Simulation summary

Mn impurity at the fcc-Cu Σ13(431)[-111] STGB, substituting for Cu 2.4 Å from the boundary plane, one solute atom per 0.98 nm²; r²SCAN (remark: this method missed its lab check); segregation energy from a substitutional site in bulk Cu (negative if bound): -0.09 eV